Calculated properties

## unsupported orthorhombic TiO2(110) film (α-PbO2 type, Pbcn, 2 cation layers), pristine surface, indexed using lattice parameters 4.5, 5.5 and 4.9 Å
r2SCAN on r2SCAN+rVV10 geometries results
remark: not checked against measurements; these methods wrongly put other TiO2 phases below rutile
total energy minus that of the bulk rutile (P42/mnm) phase: 528.2 meV per cation
excess energy of the underlying bulk polymorph over bulk rutile (P42/mnm): -19.5 meV per cation